Calculated properties

When the SnO2(100)–Pt3Sn(111) interface is calculated with r2SCAN+rVV10, the film–substrate separation is 1.98 angstrom.
We ran r2SCAN+rVV10 on Al(001) on AlF3(01−12) (rhombohedral trifluoride structure) and found that its film–substrate separation is 1.77 angstrom.
We ran r2SCAN+rVV10 on Ni(111) on SrHfO3(001) (orthorhombic perovskite structure) and found that its film–substrate separation is 1.74 angstrom.
We ran r2SCAN+rVV10 on the MgAl2O4(001)–Pd(111) interface and found that its film–substrate separation is 2.41 angstrom.
We ran r2SCAN+rVV10 on the tetragonal zirconia-structured ZrO2(101)–Bi(0001) interface and found that its film–substrate separation is 2.53 angstrom.
When the ZrO2-terminated BaZrO3(001)–Ce(001) interface is calculated with r2SCAN+rVV10, the film–substrate separation is 2.09 angstrom.
When the tetragonal zirconia-structured HfO2(101)–Ag(001) interface is calculated with r2SCAN+rVV10, the film–substrate separation is 2.16 angstrom.
When Cu(001) on SnO(001) (litharge structure) is calculated with r2SCAN+rVV10, the film–substrate separation is 2.18 angstrom.
We ran r2SCAN+rVV10 on the NaTaO3(120)–Co(0001) interface and found that its film–substrate separation is 1.44 angstrom.
When the AlF3(01−12)–Au(111) interface is calculated with r2SCAN+rVV10, the film–substrate separation is 2.56 angstrom.
We ran r2SCAN+rVV10 on the baddeleyite-structured HfO2(001)–Mo(110) interface and found that its film–substrate separation is 1.51 angstrom.
When Pt(111) on BaSO4(001) (baryte structure) is calculated with r2SCAN+rVV10, the film–substrate separation is 2.27 angstrom.
When the Ti-terminated CaTiO3(010)–Rh(001) interface is calculated with r2SCAN+rVV10, the film–substrate separation is 2.00 angstrom.
We ran r2SCAN+rVV10 on the YVO4(100)–Bi(0001) interface and found that its film–substrate separation is 2.48 angstrom.
We ran r2SCAN+rVV10 on Ta(110) on SrHfO3(001) (orthorhombic perovskite structure) and found that its film–substrate separation is 1.75 angstrom.
When Au(001) on HfO2(100) (polar orthorhombic hafnia structure) is calculated with r2SCAN+rVV10, the film–substrate separation is 2.12 angstrom.
We ran r2SCAN+rVV10 on the Sr-terminated SrZrO3(101)–Rh(111) interface and found that its film–substrate separation is 2.36 angstrom.
When CoAl(110) on LiCl(110) (rock salt structure) is calculated with r2SCAN+rVV10, the film–substrate separation is 2.45 angstrom.
When the rock salt-structured TaN(110)–Cd(0001) interface is calculated with r2SCAN+rVV10, the film–substrate separation is 2.47 angstrom.
When the baddeleyite-structured HfO2(001)–Pt(111) interface is calculated with r2SCAN+rVV10, the film–substrate separation is 1.74 angstrom.
We ran r2SCAN+rVV10 on the YF3(010)–Nb(110) interface and found that its film–substrate separation is 2.30 angstrom.
When the β-gallia-structured Ga2O3(010)–Rh(111) interface is calculated with r2SCAN+rVV10, the film–substrate separation is 1.87 angstrom.
We ran r2SCAN+rVV10 on Mo(110) on Sc2O3(110) (bixbyite structure) and found that its film–substrate separation is 1.78 angstrom.
When the ZrSiO4(101)–Sb(0001) interface is calculated with r2SCAN+rVV10, the film–substrate separation is 2.83 angstrom.
We ran r2SCAN+rVV10 on the anatase-structured TiO2(101)–Fe(110) interface and found that its film–substrate separation is 1.55 angstrom.
When the NaF(001)–Zn(0001) interface is calculated with r2SCAN+rVV10, the film–substrate separation is 2.76 angstrom.
When the ZrC(110)–Cr(110) interface is calculated with r2SCAN+rVV10, the film–substrate separation is 1.54 angstrom.
When the LiNbO3(11−20)–Rh(111) interface is calculated with r2SCAN+rVV10, the film–substrate separation is 1.69 angstrom.
We ran r2SCAN+rVV10 on the LiGaO2(010)–Au(001) interface and found that its film–substrate separation is 2.14 angstrom.
When the KCl(001)–RuAl(110) interface is calculated with r2SCAN+rVV10, the film–substrate separation is 2.92 angstrom.
We ran r2SCAN+rVV10 on the polar orthorhombic hafnia-structured HfO2(100)–Pd(111) interface and found that its film–substrate separation is 1.72 angstrom.
When the Hf-terminated SrHfO3(101)–Li(110) interface is calculated with r2SCAN+rVV10, the film–substrate separation is 1.77 angstrom.